First-principles data

hexagonal Laves phase ScRu2 / r2SCAN meta-GGA / bulk elastic modulus 204 GPa
ZnAlON (Pmn21) / HSE06 hybrid DFT / calculated minimum direct band gap 3.65 eV
Co3Ni (Pm-3m) / r2SCAN meta-GGA / net magnetic moment μ 1.57 μB/atom
Na2Zn2O3 (P43212) / HSE06 hybrid DFT / calculated minimum direct band gap 2.94 eV